First-principles data

Calculations on Cs2PdSe8 (space group I41/acd) with r2SCAN+rVV10 shifted to the HSE06 gap yield a n(E ⊥ c) at 589 nm of 3.00 and a refractive index along the c axis at 589 nm of 2.67.